Calculated properties

* non-crystalline Ta2O5 with 4.7 surface OH per nm², reaction O-H* + Ti(OiPr)4 → O-Ti(OiPr)3* + iPrOH (first ligand exchange), periodic surface cell, 1.27 nm²: RPBE//r2SCAN+rVV10 (remark: r2SCAN+rVV10 missed its lab check on barriers; one patch of a glass that a learned potential made; the path ends above the lowest product, and the step's own rise may be far lower) overall barrier (largest rise from any state to a later one, desorption included) 0.69 eV
* outward diffusion of N at the Al-terminated Al3Ti(110) surface, the most weakly bound atom of an adsorbed layer of 5.7 N atoms/nm² (4 per cell), with the others left on the surface, from its most stable site up to 2.15 Å deep to that on the surface: RPBE on rescaled rev-vdW-DF2 geometries (remark: not checked against measurements) overall barrier (without zero-point energy) 0.25 eV
* α-cristobalite SiO2(101) with 4.9 single silanols per nm², reaction O-GeI3* + H → O-GeI2* + HI (ligand's removal by a hydrogen atom; following O-H* + GeI4 → O-GeI3* + HI; the grafted Ge is bonded to one O of the surface), 1.63 nm² cell: RPBE//r2SCAN+rVV10 (remark: not checked against measurements; no saddle was found) overall barrier (largest rise from any state to a later one, desorption included) 0.00 eV